Q: What does r2SCAN give for Y2SbO2 (space group I4/mmm)?
A: The density of states within about 0.2 eV of the Fermi energy is 0.128 states/eV per atom.

Task: estimate the rVV10 result for 1T-titanium diselenide (space group P-3m1, no. 164) (ε = +3.6% along [11-20], all other strain components zero).
Answer: density of states within about 0.2 eV of the Fermi energy 0.340 states/eV per atom, mean Fermi velocity ⟨vF⟩ 2.878 10⁵ m/s, strain-induced change in total energy 9.452 meV per atom and longitudinal stress in uniaxial tension (+) or compression (−) 3.597 GPa

Q: What does PBEsol give for TaOs2In (space group Fm-3m, no. 225)?
A: The density of states within about 0.2 eV of the Fermi energy is 0.062 states/eV per atom, the arithmetic mean of the Voigt and Reuss shear moduli is 127.6 GPa, the aggregate Young's modulus Y (VRH) is 330.7 GPa, the stiffness matrix element C11 is 409.2 GPa, the stiffness matrix element C12 is 200.9 GPa and the stiffness matrix element C44 is 146.2 GPa.

Q: What does PBEsol give for Ba2HfTaO6 (space group P4/mmm)?
A: The density of states within about 0.2 eV of the Fermi energy is 0.224 states/eV per atom, the arithmetic mean of the Voigt and Reuss shear moduli is 95.43 GPa, the aggregate Young's modulus Y (VRH) is 243.6 GPa, the stiffness matrix element C11 is 301.9 GPa, the stiffness matrix element C12 is 149.6 GPa and the stiffness matrix element C13 is 92.20 GPa.